Calculated properties

At the PBEsol level, monoclinic Bi₆Ce₂LaSn₃ (space group C2/m, #12) (+3% strain along the [010] axis, no transverse cell relaxation) shows a N(E) within ~0.4 eV of E_F of 1.796 states/eV per atom, an E_strain of 6.737 meV per atom and a tension-positive uniaxial stress of 2.403 GPa.
At the WC level, orthorhombic Cu₃Mo₂Pt₆W (space group Cmmm, #65) shows a N(E) within ~0.4 eV of E_F of 0.557 states/eV per atom.
At the PBEsol level, rhombohedral In₃Sc₃Se₈Sn (space group R3̄m, #166) (4 GPa) shows a N(E) within ~0.4 eV of E_F of 0.281 states/eV per atom.
At the r2SCAN level, monoclinic cupric sulfide (space group C2/c, #15) shows a N(E) within ~0.4 eV of E_F of 0.375 states/eV per atom, a G_VRH of 20.77 GPa, a polycrystalline Young's modulus (Hill) of 55.22 GPa, a VRH Poisson's ratio of 0.329, a polycrystalline P-wave velocity of 4.081 km/s and a v_t (polycrystal) of 2.059 km/s.